Within r2SCAN + spin-orbit coupling, Rb$_{2}$Pb$_{2}$O$_{3}$ (I2$_{1}$3, No. 199) is found to have a SOC-induced valence-band spin splitting of 0.00 meV, a conduction-electron spin splitting of 33 meV and a conduction band spin splitting parameter α$_{c}$ of 0.56 eV Å.

MgRh$_{2}$Zn$_{2}$ (C2/m, No. 12) was studied in r²SCAN, where its intraband plasma frequency equals 4.68 eV, its v$_{F}$,rms equals 5.10 ×10⁵ m/s, its electrical resistivity times electron MFP equals 12.6 ×10⁻¹⁶ Ω m², its lowest free-carrier plasma energy equals 4.59 eV, its plasma frequency along the direction where it is highest equals 4.81 eV and its resistivity–mean free path product along the best axis equals 11.0 ×10⁻¹⁶ Ω m².

Within r²SCAN, Sr$_{2}$Ir$_{3}$PdSi$_{4}$ (P$\bar{4}$m2, No. 115) is found to have a volume per atom of 17.8 Å3/atom.

SrNiRhSb$_{2}$ (P4/nmm, No. 129) was studied in r²SCAN, where its magnetic moment on the rhodium atom equals 0.32 μ_B.